a mean-field microkinetic model on rev-vdW-DF2 (worse than guessing on published processes) gives thermal ALD of Rh on Rh(111) using RhCl3 and Si2H6 (doses: 10 Pa for 2 s then 100 Pa for 10 s, with 5 s purges) (remark: this model missed its lab check; some by-products' volatility is assumed; by-products leave only because the model's crowding weakens their binding; self-limited growth; growth may be false, as a reactant would probably just condense) a net Rh gain per ALD cycle at a substrate temperature of 300 °C of 18 atoms/nm².